ZrAl intermetallic (Cmcm), C_i-v_Zr complex, in a hole beside the vacant site by RPBE (remark: not checked against measurements) → formation energy relative to that of another arrangement of the same pair -0.62 eV, formation energy relative to the most stable C site in the extreme Zr-rich limit, where a native defect has zero formation energy 3.12 eV, formation energy relative to the most stable C site in the extreme Al-rich limit, where a native defect has zero formation energy 1.94 eV, E_f − E_f,min for C sites at mid-range chemical potentials 2.53 eV